{"formula": "Hf2Be17", "sg": "R-3m, no. 166", "case": "at the r2SCAN equilibrium geometry", "xc": "GGA-PBEsol", "ρ₀λ product along a (constant mean free path approximation) [×10⁻¹⁶ Ω m²]": 18.2, "ρλ along the c axis at constant λ [×10⁻¹⁶ Ω m²]": 18.2, "ρ×λ figure of merit (constant mean free path, from the isotropic average of the conductivity tensor) [×10⁻¹⁶ Ω m²]": 18.2}